Computed values

Task: estimate the r2SCAN result for Zn2HfO4 (C2/m).
Answer: static dielectric constant 15.4

Task: estimate the optB88-vdW result for CsKAuP (P21/m) (remark: doubtful).
Answer: hole mass (harmonic mean over directions) 1.537 m_e

Q: What does HSE06 give for PbSiGe6 (I-4) (+3% biaxial strain in the (001) plane)?
A: The energy relative to the unstrained cell is 15.66 meV/atom and the mean in-plane stress, positive in tension is 3.275 GPa.

Q: What does PET-OMat-S (machine-learned potential) give for LaTi2Si4 (I4/mmm)?
A: The elastic constant C11 is 187.8 GPa, the elastic constant C12 is 135.0 GPa, the elastic constant C13 is 52.04 GPa, the elastic constant C33 is 181.2 GPa and the elastic constant C44 is -51.49 GPa.